Relaxed structures from a DFT study of these cases:
- tetrakis(dimethylamido)hafnium adsorbed on a full inhibitor layer of aniline (bound by aniline → C6H6N* + ½ H2; 4.0 per nm²) on Ru(0001), with a quarter layer of O in hcp hollows (2×2)
- the reaction Hf(NMe2)4 → C8H23HfN4* + H* (by C-H scission, on the surface's metal atoms; Hf(NMe2)4 = tetrakis(dimethylamido)hafnium) at a full inhibitor layer of aniline (bound by aniline → C6H6N* + ½ H2; 4.0 per nm²) on Ru(0001), with a quarter layer of O in hcp hollows (2×2)
- the reaction [C6H5N]H* + Hf(NMe2)4 → [C6H5N]Hf(NMe2)3* + HNMe2 (Hf(NMe2)4 = tetrakis(dimethylamido)hafnium) at a full inhibitor layer of aniline (bound by aniline → C6H6N* + ½ H2; 4.0 per nm²) on Ru(0001), with a quarter layer of O in hcp hollows (2×2)
- tetrakis(dimethylamido)hafnium adsorbed on a full inhibitor layer of aniline (bound by aniline → C6H6N* + ½ H2; 4.0 per nm²), less one molecule per cell, on Ru(0001), with a quarter layer of O in hcp hollows (2×2)
- the reaction Hf(NMe2)4 → C8H23HfN4* + H* (by C-H scission, on the surface's metal atoms; Hf(NMe2)4 = tetrakis(dimethylamido)hafnium) at a full inhibitor layer of aniline (bound by aniline → C6H6N* + ½ H2; 4.0 per nm²), less one molecule per cell, on Ru(0001), with a quarter layer of O in hcp hollows (2×2)
- the reaction [C6H5N]* + Hf(NMe2)4 → NMe2* + [C6H5N]Hf(NMe2)3 (Hf(NMe2)4 = tetrakis(dimethylamido)hafnium) at a full inhibitor layer of aniline (bound by aniline → C6H6N* + ½ H2; 4.0 per nm²), less one molecule per cell, on Ru(0001), with a quarter layer of O in hcp hollows (2×2)

They can include metastable forms and reference structures, such as a clean host or a free molecule. Learned potentials proposed many of the starting structures, and made any amorphous part.

A molecule (C12H23HfN4, net moment 1 μB), relaxed in r2SCAN+rVV10:
40
C12H23HfN4
N 0.242 -1.212 -0.052
C 0.162 -2.504 -0.312
C 1.143 -3.422 0.18
C 1.059 -4.77 -0.091
C 0.007 -5.272 -0.862
C -0.969 -4.404 -1.361
C -0.901 -3.054 -1.096
H 1.952 -3.015 0.775
H 1.813 -5.446 0.293
H -0.053 -6.333 -1.073
H -1.783 -4.798 -1.959
H -1.649 -2.369 -1.477
Hf 0.087 0.735 0.189
C -2.956 0.659 0.541
N -1.707 1.096 1.126
C -1.92 1.798 2.37
H -3.612 1.504 0.285
H -2.779 0.084 -0.372
H -3.513 0.007 1.23
H -0.969 2.11 2.806
H -2.432 1.161 3.107
H -2.543 2.695 2.232
C 1.517 2.887 1.484
N 1.608 1.45 1.317
C 2.758 0.885 1.979
H 0.633 3.287 0.965
H 2.393 3.41 1.07
H 1.426 3.178 2.541
H 2.784 -0.194 1.825
H 3.698 1.309 1.595
H 2.737 1.076 3.063
C 1.229 2.463 -2.171
N 0.192 1.583 -1.684
C -0.837 1.372 -2.676
H 2.003 2.605 -1.414
H 1.712 2.053 -3.071
H 0.83 3.452 -2.443
H -1.606 0.69 -2.304
H -1.334 2.312 -2.959
H -0.424 0.931 -3.595
